Calculated properties

With r²SCAN on HSE06 geometries, we obtain for Ir on Si's site in alpha-quartz SiO2 [P3221] (charge +2, spin 1/2, about C2 symmetry, nucleus: O with 1 Si at 1.74 Å and 1 Ir at 1.77 Å, 1.77 Å from the atom with the most spin, mean of 2 alike) a C_Q(¹⁷O) of -6.76 MHz and a Voronoi spin population of the atom of 0.116 electrons.
With r²SCAN on HSE06 geometries, we obtain for a La dopant on a Hf site in baddeleyite-type HfO2 (charge +1, spin 1, about C1 symmetry, nucleus: O with 2 Hf at 2.04 to 2.22 Å, 1 O at 2.29 Å and 1 La at 2.34 Å, with the most spin, mean of 2 alike) (remark: a lower, rearranged state exists) a C_Q(¹⁷O) of -7.61 MHz and a Voronoi spin population of the atom of 0.463 electrons.